First-principles data

HSE06 on r²SCAN geometries predicts that an O atom (bonded to 1 In and 2 Ga; to 1 In, 2 Ga and 1 Zn without the defect; 2.72 Å from the defect) at an O vacancy holding one H (charge -1; as H on metal; the missing O was bonded to 1 In, 1 Ga and 1 Zn; nearest metals Zn at 2.0 Å, In at 2.1 Å, Ga at 2.2 Å, Ga at 2.6 Å and Ga at 2.9 Å) in InGaZnO4 (amorphous) (remark: such values missed their lab check; a learned potential made the glass; it may ionize in a larger cell; metals trap two of the electrons, and in HSE06 such forms are almost never as stable as charge +1) has a ¹⁷O quadrupole coupling constant (C_Q) of 4.92 MHz.